{"compound": "hydroxylated monoclinic HfO2(-111), with 2.3 terminal OH and 2.3 bridging OH per nm²", "system": "surface O atom (bonded to 2 Hf, and to Hf of the adsorbate; 0.7 Å below the adsorbate-free surface's top heavy atom) beside the adsorbed product of the step O-H* + O-Hf(OtBu)3* → (O)2Hf(OtBu)2* + tBuOH (earlier: Hf(OtBu)4 binds at O-H and loses OtBu as tBuOH), coverage 0.76 per nm²", "method": "r2SCAN+rVV10", "remark": "the product may have lower forms", "shortest bond length O-Hf [Å]": 2.12, "longest bond length O-Hf [Å]": 2.14, "bond length O-Hf (to the adsorbate) [Å]": 2.03}